Computed values

Formula, System, Method, Remark, Energy of the pre-reaction complex relative to the gas-phase molecule and the bare glass [eV]
hydrogenated amorphous SiC with 42 atomic percent hydrogen (simulated as Si40C44H60), "reaction Si-Si + NH3 → Si-NH2 + H-Si of one molecule with one Si-Si bond, at a representative 2.31 Å Si–Si bond, attacked Si coordinated by 1 H, 2 C and 1 Si, leaving Si by 2 C and 2 Si at 103°, 113° and 114° to the bond", r2SCAN on r2SCAN+rVV10 geometries, not checked against measurements; the glass is a bond-switching model, 0.16
"boron-doped amorphous silica (4 B per 15 Si, Si30B8O72 supercell)", "reaction B-O + NH3 → B-NH2 + H-O of one molecule with one B-O bond, scission of one 1.37 Å bond chosen for its low-energy product, with 3 O around the attacked boron and 2 B subtending 130° at the leaving oxygen", r2SCAN on r2SCAN+rVV10 geometries, not checked against measurements; the glass is a bond-switching model, -0.83
OSG (SiCOH) with two methyl groups per three Si atoms (modeled as Si27C18O45H54), "reaction Si-O + HBr → Si-Br + H-O of one molecule with one Si-O bond, single typical site: bond length 1.62 Å, Si under attack with 4 O neighbors, departing O with 2 Si neighbors and a bond angle of 139°", r2SCAN+rVV10, not checked against measurements; the glass is a bond-switching model, -0.38
"a-SiCN:H (21 at.% H, Si46N32C26H28)", "reaction Si-C + H2O → Si-OH + H-C of one molecule with one Si-C bond, one bond chosen as representative, 1.9 Å long, coordination 2 N + 2 C at the attacked Si and 2 H + 2 Si at the leaving C, angles to the bond at that C 107°, 110°, 112°", r2SCAN on r2SCAN+rVV10 geometries, not checked against measurements; the glass is a bond-switching model; other bonds change too; this glass's gap and easiest reactions may be those of defects, 1.10
OSG (SiCOH) with a Si-CH2-Si to Si-O-Si ratio of 1:3 (Si32C16O48H32 cell), "reaction Si-C + HCl → Si-Cl + H-C of one molecule with one Si-C bond, one bond chosen as representative, 1.85 Å long, coordination 2 O + 2 C at the attacked Si and 2 H + 2 Si at the leaving C, angles to the bond at that C 110°, 110°, 111°", rev-vdW-DF2 on r2SCAN+rVV10 geometries, not checked against measurements; the glass is a bond-switching model, -0.51
As2Se3 glass, "reaction As-As + H2O → As-OH + H-As of one molecule with one As-As bond, at one 2.57 Å bond picked as typical, with the attacked As bonded to 2 Se and 1 As, and the leaving As to 2 Se and 1 As at angles of 96° and 97° to the bond", r2SCAN on r2SCAN+rVV10 geometries, not checked against measurements; a learned potential made the glass, -0.05
"H-containing amorphous SiOCN (11 at.% H, simulated as Si40O40N18C10H14)", "reaction Si-N + HCl → Si-Cl + H-N of one molecule with one Si-N bond, for one 1.69 Å bond between the attacked Si (bound to 2 O, 2 N) and the leaving N (bound to 1 H, 2 Si, at 117° and 135° to the bond), selected for a low-energy transition state", r2SCAN on r2SCAN+rVV10 geometries, not checked against measurements; the glass is a bond-switching model, -0.29
borophosphosilicate glass with three B and two P to 14 Si (modelled as Si28B6P4O75), "reaction B-O + H2 → B-H + H-O of one molecule with one B-O bond, at one 1.36 Å bond picked for a low product, with the attacked B bonded to 3 O, and the leaving O to 1 B and 1 Si at an angle of 149° to the bond", r2SCAN on r2SCAN+rVV10 geometries, not checked against measurements; the glass is a bond-switching model, -0.02
"a-SiCN:H (39 at.% H, Si36N22C28H54)", "reaction Si-N + H2O → Si-OH + H-N of one molecule with one Si-N bond, single site selected for low ETS, d(Si–N) = 1.75 Å, attacked Si bonded to 1 H + 3 N, leaving N to 3 Si, ∠Si–N–Si = 113° and 122° from this bond", PBE0-D3(BJ) on r2SCAN+rVV10 geometries, not checked against measurements; the glass is a bond-switching model, -0.34
La2Si2O7 glass, "reaction Si-O + H2O → Si-OH + H-O of one molecule with one Si-O bond, for cleavage of one typical Si–O bond of length 1.6 Å, Si center bound to 4 O, departing O bound to 1 Si and 2 La, angles at O of 124° and 134° to the bond", r2SCAN+rVV10, not checked against measurements; a learned potential made the glass; other bonds change too; the search is unsure in glasses with a metal, -0.69
CaMgSi2O6 glass, "reaction Si-O + H2O → Si-OH + H-O of one molecule with one Si-O bond, for cleavage of one typical Si–O bond of length 1.59 Å, Si center bound to 4 O, departing O bound to 1 Si and 2 Ca, angles at O of 129° and 130° to the bond", r2SCAN on r2SCAN+rVV10 geometries, not checked against measurements; a learned potential made the glass; other bonds change too; the search is unsure in glasses with a metal, -0.73
Sc2O3 glass, "reaction Sc-O + H2O → Sc-OH + H-O of one molecule with one Sc-O bond, attack at the Sc of one ScO7 unit, on a typical 2.31 Å bond whose leaving O is shared by 4 Sc at 90°, 100° and 132° to it", r2SCAN on r2SCAN+rVV10 geometries, not checked against measurements; a learned potential made the glass; other bonds change too; the search is unsure in glasses with a metal, 1.05